CdCaSi2O6 (space group C2/c, no. 15) / GGA-PBEsol / min. optical phonon freq. at Γ (imag. as negative): 74.60 cm^-1 / relative permittivity εr (electronic contribution, averaged over directions): 3.292 / mean long-wavelength refractive index: 1.815
TiZrCaSrO6 (space group I-4, no. 82) / LDA / calculated band gap: 2.90 eV
Sn2CSi (space group R3m, no. 160) / r²SCAN / N(E) within ~0.2 eV of EF: 0.177 states/eV per atom / average vF: 3.962 10⁵ m/s
Hf3Si3N8 (space group R3) / LDA / electron effective mass m*: 0.90 m_0